compound	space group	case	functional	remark	electron affinity χ [eV]	measured
HgPb2Br4	C2/m	(001) facet, 14.4 Å film	r2SCAN+rVV10	-	4.15	-
Rb2TeO2F4	C2/m	(110) facet, 10.4 Å film	r2SCAN+D4	-	1.93	-
Ag2CdSiTe4	I-42m	(100) facet, 15.7 Å film	MS-PBEl	-	4.39	-
SiP	R-3m	2D sheet, 1 layer	mTASK	-	3.51	-
Cs2NbSeCl5	I4mm	(100) facet, 14.6 Å film	PBEsol	-	4.63	-
CaPtP	Pmc21	(110) facet, 3.8 Å film	PBEsol	-	2.14	-
MgC2	P42/mnm	(100) surface, 7.8 Å film	PBEsol	-	4.01	-
ZnInAsTe	R3m	(11-20) facet, 6.4 Å film	HSEsol+SOC	-	4.14	-
TaWReS6	Cm	2D sheet, 3 layers	optB88-vdW	doubtful	4.64	-
La2PdO2	I4/mmm	(100) surface, 7.9 Å film	HISS	-	2.29	-
3R-WS2	-	2D sheet, 4 layers	LDA	doubtful	4.35	-
Hg3ZrSe2Br6	P21/c	(001) facet, 6.8 Å film	r2SCAN	-	3.90	-
SrUO4	R-3m	(11-20) facet, 7.8 Å film	PBEsol+U	-	2.24	-
Ag2ClBr	Fmm2	(100) facet, 5.6 Å film	r2SCAN	-	3.93	-
In4Se3S	-	neutral vacant In site (Va(In)) (site 8 of 8) in a sheet, 32-atom cell	PBEsol+D3	doubtful	5.64	-
CsCl-type CsH	-	(110) facet, 13.1 Å film	HSE06	doubtful: the cell, or its vacuum, may be too small for this result	0.63	-
Ca2PdH4	I4/mmm	(100) facet, 7.0 Å film	vdW-DF-cx	-	3.01	-
RaS2	C2/c	(010) facet, 9.6 Å film	HSE06	-	2.08	-
Cs4RuO4	-	thin (010)-oriented layer, about 13 Å thick (on the ordered crystal's own axes)	HSE06	-	2.58	-
GaAl2PSb2	Imm2	(100) facet, 10.5 Å film	r2SCAN	-	4.24	-
Rb2CuTaS4	Fddd	(100) facet, 5.5 Å film	r2SCAN	-	3.52	-
CsTeSe3	P21/c	(001) facet, 19.6 Å film	PBEsol	-	3.16	-
In4AlPSb4	Imm2	(100) facet, 8.9 Å film	HLE17	-	4.59	-
Sn5S6	C2/m	(010) facet, 16.9 Å film	r2SCAN	-	4.60	-
BaScIrO6	P312	(11-20) facet, 10.6 Å film	PBEsol	-	5.70	-
InAl4P3Sb2	R3m	(11-20) facet, 8.2 Å film	PBEsol	-	4.27	-
MgHgS2	Cm	(010) facet, 6.2 Å film	PBEsol+D3	-	4.10	-
RbKCdO2	I4mm	(110) facet, 11.3 Å film	WC	-	1.93	-
ZnSe	R3m	(11-20) facet, 6.0 Å film	PBEsol	-	3.62	ZnSe (F-43m): electron affinity = 4.1 eV
CsRb4Br5	I4/mmm	(100) surface, 9.8 Å film	r2SCAN+D3(BJ)	-	1.17	-
Ta3O7F	Cmmm	(010) facet, 10.7 Å film	r2SCAN+D3(BJ)	-	3.01	-
GeP	-	Si dopant on a P site (Si(P)) in a sheet, 1 in 18	PBEsol	-	5.27	-